Calculated properties

B3LYP-D4/C-PCM with no outer waters run on [Te(PO4)(OH)5]²⁻(aq), octahedral, singlet, ligand bound by 1 phosphoryl O; ligand, in any protonation state: phosphate finished: bond length from Te to the ligand's phosphoryl O = 1.976 Å, shortest bond length from Te to hydroxide = 1.958 Å, longest bond length from Te to hydroxide = 1.986 Å